GGA-PBEsol run on Sn₈Pb₂SeSTe₈ [Cmmm, No. 65] finished: formation energy referenced to the I4/mmm phases of PbSn₄SeTe₄ and PbSn₄STe₄ = 0.156 meV atom⁻¹